Simulation summary

Sb2S3 (antimony(III) sulfide) [P-1] | r²SCAN+rVV10 | average Sb vibrational frequency ω_av: 117 cm-1 | average S vibrational frequency ω_av: 220 cm-1
CsWCl6 (cesium hexachlorotungstate(V)) [C2/c] | r²SCAN+U+rVV10 | average Cs vibrational frequency ω_av: 56 cm-1 | average W vibrational frequency ω_av: 135 cm-1 | average Cl vibrational frequency ω_av: 181 cm-1